DFT results

DFT-r2SCAN gives hexagonal Ta3Te4 [P6_3/m, #176] a crystal elongation from the Wulff construction of 1.35, an equilibrium crystal shape (ECS) flatness of 1, a Wulff area fraction of the main facet family of 49 %, an average surface energy of the equilibrium crystal shape of 0.53 J m-2, a formation energy at a particle size of 5 nm of -0.233 eV/atom and a particle sphericity from the Wulff construction of 0.93.
r2SCAN+rVV10 predicts that triclinic KFeAs2O7 [P-1, #2] has a crystal elongation from the Wulff construction of 1.15, an equilibrium crystal shape (ECS) flatness of 1.23, a Wulff area fraction of the main facet family of 30 %, an average surface energy of the equilibrium crystal shape of 0.53 J m-2, a formation energy at a particle size of 5 nm of -1.560 eV/atom and a particle sphericity from the Wulff construction of 0.84.
DFT-r2SCAN predicts that Nb3B4 [Immm] has a crystal elongation from the Wulff construction of 1.03, an equilibrium crystal shape (ECS) flatness of 1, a Wulff area fraction of the main facet family of 49 %, an average surface energy of the equilibrium crystal shape of 2.93 J m-2, a formation energy at a particle size of 5 nm of -0.591 eV/atom and a particle sphericity from the Wulff construction of 0.93.
r2SCAN+rVV10 gives hexagonal RaTaSe3 [P6_3/mmc, #194] a crystal elongation from the Wulff construction of 1.75, an equilibrium crystal shape (ECS) flatness of 1, a Wulff area fraction of the main facet family of 61 %, an average surface energy of the equilibrium crystal shape of 0.49 J m-2, a formation energy at a particle size of 5 nm of -1.420 eV/atom and a particle sphericity from the Wulff construction of 0.89.